Simulation summary

When B hopping between interstitial positions in B3 AlAs (path: the lowest for long-range travel, charge -1) is calculated with HSE06 hybrid DFT (remark: a rival form or path lies close; not checked against measurements), the migration volume (positive if pressure raises the barrier) is -7.1 Å³, the slope of the migration barrier with tensile biaxial strain in the (001) plane (minimum over orientations) is -30 meV/%, the slope of the migration barrier with tensile biaxial strain in the (001) plane (maximum over orientations) is 101 meV/%, the slope of the migration barrier with tensile strain under uniaxial stress along [110] (minimum over orientations) is -116 meV/% and the slope of the migration barrier with tensile strain under uniaxial stress along [110] (maximum over orientations) is 90 meV/%.
When a Ga atom (bonded to 4 O; 3.51 Å from the defect) at an O vacancy (charge 0; the missing O was bonded to 3 Ga; nearest metals Ga at 1.5 Å, Ga at 1.9 Å, Ga at 2.2 Å, Ga at 3.1 Å and Zn at 3.4 Å) in gallium zinc oxide (amorphous, 2 Ga per 1 Zn) is calculated with LAK on r²SCAN geometries (remark: such values missed their lab check; a learned potential made the glass; includes a lasting rearrangement of the glass), the quadrupole coupling C_Q of ⁷¹Ga is -15.7 MHz.
When a C atom (bonded to H, 2 C and Hf; one of 5 alike) of intact adsorbed HfCp2Cl2 on bare Ru(0001) surface (adsorption density 0.99 nm⁻²) is calculated with RPBE ΔSCF on r²SCAN+rVV10 geometries (remark: not checked against measurements; partly dissociated, with a bond stretched by over 18%), the core-level C 1s binding-energy shift (relative to C bonded to H, 2 C and Hf in gaseous HfCp2Cl2, after adding the adsorbate-free surface's work function) is -1.14 eV.
We ran r²SCAN+rVV10 on a single W adatom on Ta(110) with Ni in a quarter of its top layer (remark: not checked against measurements; the adatom is metastable, as it's lower once it enters or rearranges the surface; it may sink or react before it hops; the slab's magnetism may be an artefact; the added element's arrangement is assumed) and found that its hopping diffusion barrier in the easiest direction is 1.916 eV and its barrier for exchange with a surface atom is 0.071 eV.
We ran r²SCAN on r²SCAN+rVV10 geometries on an F atom (in F2N; bonded to N; one of 2 alike) of reacted NF3 (split into F2N (on As) and F (on Ga and In)) on clean In$_{0.5}$Ga$_{0.5}$As(110) slab (adsorption density 0.69 nm⁻²) (remark: the alloy is an ordered stand-in; other products may be lower) and found that its Bader charge of F (ground state) is -0.35 e and its range of the initial-state F 1s shifts over the like atoms (highest less lowest) is 0.06 eV.
We ran r2SCAN meta-GGA on an O vacancy holding one H in amorphous In-W oxide (In:W = 14:1) (remark: a learned potential made the glass; not checked against measurements; only 6 of 12 sites gave a value; in r2SCAN it would probably ionise first at most sites) and found that its standard deviation over sites of the lowest single-hop barrier (charge +1, from H on metal to a hydroxyl) is 0.16 eV.
We ran DFT-LDA on a SnSSe/SnSe$_2$ van der Waals bilayer in AbC BcA stacking, upper SnSSe layer with S facing SnSe$_2$, Se facing vacuum and Sn in between (registry given bottom first, anions in caps, strained to a shared lattice constant a) (remark: not checked against measurements) and found that its valence band maximum relative to the vacuum above is -5.778 eV and its conduction band minimum relative to the vacuum above is -5.542 eV.
When gaseous Y(OH)(OiPr) (name: hydroxo(isopropoxo)yttrium) is calculated with ωB97M-V//ωB97X-D3(BJ) (remark: not checked against measurements), the adiabatic electron affinity is 0.79 eV.
We ran r²SCAN on HSE06 geometries on Ca on Al's site next to Sc on Al's site in wurtzite AlN (P63mc) (charge +1, spin 1, about Cs symmetry, nucleus: N with 4 Al at 1.85 to 1.90 Å, 2.8 Å from the atom with the most spin, mean of 2 alike) and found that its quadrupole coupling eQVzz/h of ¹⁴N is 0.16 MHz and its net spin on the atom (in its Voronoi cell) is 0.063 electrons.
When the B$_{\mathrm{In}}$–H$_{\mathrm{i}}$ center in cubic InP (F$\bar{4}$3m, no. 216) (charge -1, atom: B with 1 H at 1.21 Å and 3 P at 2.05 Å, part of the defect) is calculated with PBEsol ΔSCF on r²SCAN geometries (remark: such values missed their lab check, which had only other elements; one k-point can split like atoms by about 0.3 eV), the core-level B 1s binding-energy shift (relative to B on In's site at charge 0) is -1.19 eV.
When a neutral P atom on As's site in clean GaAs(001)-c(4×4)β, strained by +3.0% in its plane (surface supercell of 1.35 nm²) is calculated with RPBE//r²SCAN+rVV10 (remark: r2SCAN+rVV10 missed its lab check), the segregation energy from the eighth atomic layer to the top atomic layer (negative if favourable) is 0.36 eV, the segregation energy from the eighth atomic layer to the second atomic layer (a fourfold site next to two anions) (negative if favourable) is 0.10 eV, the segregation energy from the eighth atomic layer to the second atomic layer (a threefold site next to one anion) (negative if favourable) is 0.22 eV, the segregation energy from the eighth atomic layer to the fourth atomic layer (negative if favourable) is -0.10 eV and the segregation energy from the eighth atomic layer to the sixth atomic layer (negative if favourable) is 0.01 eV.
When the ligand transfer O* + CF4 → O-CF3* + F*, which hands F to a top Hf atom (originally bonded to 5 O) on uncovered amorphous HfO$_2$ surface (cell area 1.19 nm²) is calculated with transition-state theory on ωB97M-V//r²SCAN+rVV10 (remark: not checked against measurements; a lower path may exist; one patch of a glass that a learned potential made), the log10 of the rate of crossing the barrier in s⁻¹ (from the gas at 1 Torr, per free site, 150 °C) is -15.0, the log10 of the rate of crossing the barrier in s⁻¹ (from the gas at 1 Torr, per free site, 250 °C) is -11.7, the log10 of the rate of crossing the barrier in s⁻¹ (from the gas at 1 Torr, per free site, 350 °C) is -9.5, the log10 of the rate constant of crossing the barrier in s⁻¹ (from the adsorbed state, 150 °C) is -9.8, the log10 of the rate constant of crossing the barrier in s⁻¹ (from the adsorbed state, 250 °C) is -5.6 and the log10 of the rate constant of crossing the barrier in s⁻¹ (from the adsorbed state, 350 °C) is -2.7.
We ran PBEsol ΔSCF on r²SCAN+rVV10 geometries on a C atom (in a molecule with no bond to the surface; bonded to 3 H and C; one of 2 alike) of intact adsorbed SiMe3(NEt2) on hydroxylated (0001) surface of α-Al$_2$O$_3$ with a bridging OH density of 15.3 nm⁻² (adsorption density 0.73 nm⁻²) (remark: not checked against measurements) and found that its core-level C 1s binding-energy shift (relative to C bonded to 3 H and C in gaseous SiMe3(NEt2)) is -0.65 eV.
When O_i near the Al$_2$O$_3$/In$_{0.5}$Ga$_{0.5}$As(001) interface with As termination (0.4 Å into the In0.5Ga0.5As from interface 1, the upper As-terminated (001) face of In0.5Ga0.5As against Al2O3, bonded to 3 Al at charge 0, bonded to 3 Al at charge -2) is calculated with HSE06 hybrid DFT (remark: one site in one model; the glass itself may hold the carrier; the defect moves or rebonds away from this site; its depth differs with its charge; this method missed its lab check), the vertical level above valence band of In0.5Ga0.5As (charge -1 to -2) is 1.01 eV, the relaxation energy after the vertical transition (charge -1 to -2) is 0.51 eV, the vertical level above valence band of In0.5Ga0.5As (charge -2 to -1) is -0.03 eV, the relaxation energy after the vertical transition (charge -2 to -1) is 0.53 eV and the mass-weighted displacement ΔQ between the charge states (-1/-2) is 6.6 amu^½ Å.
We ran r2SCAN meta-GGA on Ti on Hf's site next to Y on Hf's site in HfZrO4 (Pc) (polar orthorhombic phase, Hf and Zr in alternate (001) planes, charge -1, atom: Y with 7 O at 2.15 to 2.36 Å, part of the defect) and found that its Bader charge of Y (ground state) is 2.24 e.
We ran LAK on r²SCAN geometries on an O atom (bonded to 2 In and 1 Ga; 2.86 Å from the defect) at an O vacancy holding one H (charge +1; as H on metal; the missing O was bonded to 1 In, 1 Ga and 1 Zn; nearest metals Ga at 1.8 Å, Zn at 1.9 Å, In at 2.3 Å, Ga at 3.2 Å and Ga at 3.5 Å) in In-Ga-Zn oxide (amorphous, 3:2:1 metal atomic ratio) (remark: such values missed their lab check; a learned potential made the glass) and found that its quadrupole coupling C_Q of ¹⁷O is 4.42 MHz.